Compound  Space group  Method  Remark  ΔHf [eV per atom]
MoK2Br5I  I4mm  DFT-LDA  doubtful: it includes the strain energy of another functional's geometry  -1.53
PdPt3Hf4  Pm  rMS-RPBEl  -  -1.08